DFT results

| Crystal | Symmetry | Case | Method | Remark | Result |
|---|---|---|---|---|---|
| Ca3Mg8Rh4 | Fm-3m | - | r2SCAN | - | D_calc 4.05 g/cm3; energy relative to competing phases 28 meV/atom; cohesive energy 3.15 eV/atom; total density of states (TDOS) at E_F 0.35 per eV per atom |
| TiW7Si13N28 | R3 | - | r2SCAN | - | total magnetic moment per atom 0.00 μB/atom |
| EuTl3 | P63/mmc | (10-10) surface | RPBE | on (10−10), nearest to Eu | DFT-RPBE N2 dissociation barrier relative to the adsorbed molecule 2.39 eV; RPBE activation energy for N2 dissociation from the gas phase 2.31 eV; RPBE transition-state energy for N2 dissociation 2.31 eV |
| Co27Mn26Hf | Pm-3m | - | r2SCAN | - | average volume per atom 11.6 Å3/atom |
| ScMn7Ag7SmF48 | P1 | - | r2SCAN | - | enthalpy of formation -2.41 eV/atom |
| NH4MgF3 | I4/mcm | face: (0 0 1) | r2SCAN | - | weighted surface energy γ̄ (Wulff shape) 0.54 J/m²; area fraction of the dominant facet family in the Wulff shape 34 %; equilibrium crystal shape (ECS) flatness 1; elongation of the Wulff polyhedron 1.09; sphericity of the Wulff shape 0.92; energy of formation for a particle 5 nanometres in size -1.872 eV/atom |
| Cu3K3As2S6 | R32 | - | HSE06 | - | enthalpy of formation -0.58 eV/atom |
| Zr32N43 | C2/m | - | r2SCAN | - | average volume per atom 13.7 Å3/atom |
| BeNiCoSi | P21 | interstitial hydrogen | r2SCAN | - | single-atom hydrogen binding energy in the host -0.34 eV; volume change on inserting one H atom 2.7 Å^3; ΔM_tot of the cell on adding one H atom 0.17 μ_B |
| Ru2NbGe | I4/mmm | - | r2SCAN | - | calculated E_gap 0.00 eV |
| BiRh2Sb | P21/m | - | r²SCAN+D4 | - | D_calc 11.49 g/cm3; energy relative to competing phases 8 meV/atom; total density of states (TDOS) at E_F 0.47 per eV per atom |
| ReNb | Pm-3m | interstitial hydrogen | r2SCAN | in a cell of 8 atoms | single-atom hydrogen binding energy in the host -0.69 eV; volume change on inserting one H atom 3.0 Å^3 |
| Th2NaP3 | Immm | - | the study of doping limits (r²SCAN, against HSE06's band edges) | - | E_F − E_V at the p-type doping limit 0.70 eV; n-type doping limit (E_CBM − E_F) -0.83 eV |
| Ti3Ga2Al | P4/mmm | - | r2SCAN | - | D_calc 5.48 g/cm3; energy relative to competing phases 7 meV/atom; cohesive energy 4.39 eV/atom; total density of states (TDOS) at E_F 0.66 per eV per atom |
| Ta2In3S4 | R-3m | (0001) facet | vdW-DF3-opt2 | - | E_vac − E_F 3.79 eV |
| ordered Sr0.5Ca0.5Mg2N2 | P-3m1 | - | HSE06 | - | average volume per atom 13.6 Å3/atom |